Simulation summary

* NbV5W4 (space group P4/mmm), (110) surface, 8.6 Å film: LDA (remark: doubtful: it includes the strain energy of another functional's geometry) surface energy 3.10 J m⁻²